Simulation summary

Calculations on a neutral silver-on-nickel antisite defect (Ag_{Ni}) in nickel silver zinc fluoride (Ni2AgZnF8) (Cmmm, orthorhombic) (24-atom cell, from the pure elements) with TM (remark: not the ground state; doubtful: it includes the strain energy of another functional's geometry) yield a formation enthalpy of 2.45 eV.